{"formula": "TaN2F4", "sg": "P-1", "case": "ε = +3% along [001], all other strain components zero", "xc": "HSE12s", "density of states within about 0.2 eV of the Fermi level [states/eV per atom]": 0.672}